WC predicts that LiBeAs [P4/nmm] has a C33 of 114.6 GPa, a C44 of 37.02 GPa, a Poisson's ratio (Voigt–Reuss–Hill average) of 0.243, a polycrystalline longitudinal sound velocity of 5.703 km/s, a vt (polycrystal) of 3.321 km/s and a Debye temperature derived from elastic moduli of 452.5 K.

Stillinger-Weber (force field) gives Zn4SeS3 [P-43m] a volume per atom of 20.8 Å^3/atom.

GFN1-xTB (tight binding) predicts that ZrTiSe4 [I-4m2] (+1.5% biaxial strain in the (001) plane) has a density of states within about 0.2 eV of the Fermi energy of 0.549 states/eV per atom, an E(ε) − E(0) of 6.111 meV/atom and a mean in-plane stress σ∥ (positive = tensile) of 2.656 GPa.

vdW-DF-cx gives AuAgHg2 [Pmm2] (-0.75% biaxial strain in the (001) plane) (remark: doubtful: it includes the strain energy of another functional's geometry) an E(ε) − E(0) of 1.366 meV/atom.

r2SCAN predicts that Ru3NiRh2Al6 [Cmmm] has a density of states within about 0.4 eV of the Fermi energy of 0.384 states/eV per atom.

PBE gives copper a density of states within about 0.2 eV of the Fermi energy of 0.305 states/eV per atom, an average Fermi velocity of 10.88 10⁵ m/s and a structural energy difference ΔE relative to the hcp phase of -6.68 meV/atom.

r2SCAN+rVV10 gives CuSnO2 [P4mm] a density of states within about 0.2 eV of the Fermi energy of 0.335 states/eV per atom and an average Fermi velocity of 4.001 10⁵ m/s.

AM05 gives TaNbRu2 [P4/mmm] a density of states within about 0.2 eV of the Fermi energy of 0.867 states/eV per atom.

vdW-DF-cx predicts that BiLiOS [P4/nmm] has a softest optical mode frequency at q = 0 (negative if unstable) of 70.90 cm^-1.

PET-OMat-S (machine-learned potential) gives MgCuAsBr [P4/mmm] (remark: without LO-TO splitting) an ω_max(Γ) of 254 cm^-1.

LAK predicts that Ir4Ga3Si [Im-3m] has a density of states within about 0.2 eV of the Fermi energy of 0.722 states/eV per atom.

PET-MAD-S 1.6 (machine-learned potential) gives Ge2BiSbTe5 [P1] (P1 order with 67% unlike pairs) a Debye temperature derived from elastic moduli of 163.2 K.